DFT results

| crystal | symmetry | case | functional | remark | result |
|---|---|---|---|---|---|
| Al6As5N | P31m | - | SG4 | - | electron band mass 0.13 m0 |
| Fr2GeP2 | Ibam | neutral Ge-on-P antisite defect (Ge_P), 30-atom simulation cell, with respect to the elemental phases | DFT-r2SCAN | - | energy of formation 1.3 eV |
| PoI4 | P-1 | Se substitutional on I (Se_I) (2-fold site), sublattice concentration 1/24 | DD-r2SCANH | doubtful | calculated widest gap in the density of states around E_F 1.580 eV |
| LiBa2Sr2B3N6 | Fmmm | - | DFT-HSE06 | - | E_form -1.1 eV/atom |